First-principles data

Crystal; Symmetry; System; Method; Electronic density of states near the Fermi level (within about 0.2 eV) [states/eV per atom]
SrRhNiGa2; I-4m2; (100) surface, 6.2 Å film; HSE06; 0.371